Computed values

At the SCAN level, AgSe (Fm-3m) (remark: doubtful: it includes the strain energy of another functional's geometry) shows a formation energy of -0.01 eV/atom.